Calculated properties

We ran r²SCAN+rVV10 on a tetragonal P4mm BaTiO3(001) ferroelectric capacitor with Al(001) electrodes under short-circuit boundary conditions (16 cation planes thick, ending in TiO2 below and BaO above, fcc Al strained to fit the film, started as one domain, polarized away from the top interface, planes counted from the interface that the polarization points away from) (remark: not checked against measurements; an electrode reconstructed) and found that its average Bader charge of the cations in cation plane 13 is 1.55 e, its average Bader charge of the cations in cation plane 14 is 2.24 e, its average Bader charge of the cations in cation plane 15 is 1.56 e and its average Bader charge of the cations in cation plane 16 is 1.95 e. When a shorted capacitor of tetragonal (P4mm) KNbO3 (001) between TiN(001) electrodes (16 cation planes thick, ending in NbO2 below and KO above, rock-salt TiN strained to fit the film, started as one domain, polarized away from the top interface, planes counted from the interface that the polarization points away from) is calculated with r²SCAN+rVV10 (remark: not checked against measurements; the electrode is strained by up to 6.0%), the average Bader charge of the cations in cation plane 13 is 0.83 e, the average Bader charge of the cations in cation plane 14 is 2.81 e, the average Bader charge of the cations in cation plane 15 is 0.83 e and the average Bader charge of the cations in cation plane 16 is 2.39 e.